Within PBE0-D3(BJ), the gas-phase reaction GeCl3(SMe) → GeCl3 + SMe is found to have a Ge-S distance to the leaving ligand in the reactant of 2.174 Å, a total Wiberg-Mayer bond order to the leaving ligand of 0.97, a relaxed force constant of the bond that breaks of 243 N/m, a Bader charge on the leaving ligand in the reactant of -0.27 e and an electronic dissociation energy to unrelaxed fragments of 302 kJ/mol.
the gas-phase reaction GeMe3(SH) → GeMe3 + SH was studied in PBE0-D3(BJ), where its Ge-S distance to the leaving ligand in the reactant equals 2.242 Å, its total Wiberg-Mayer bond order to the leaving ligand equals 0.92, its relaxed force constant of the bond that breaks equals 198 N/m, its Bader charge on the leaving ligand in the reactant equals -0.48 e and its electronic dissociation energy to unrelaxed fragments equals 357 kJ/mol.
the gas-phase reaction Ge(SH)4 → Ge(SH)3 + SH was studied in PBE0-D3(BJ), where its Ge-S distance to the leaving ligand in the reactant equals 2.213 Å, its total Wiberg-Mayer bond order to the leaving ligand equals 0.93, its relaxed force constant of the bond that breaks equals 215 N/m, its Bader charge on the leaving ligand in the reactant equals -0.38 e and its electronic dissociation energy to unrelaxed fragments equals 314 kJ/mol.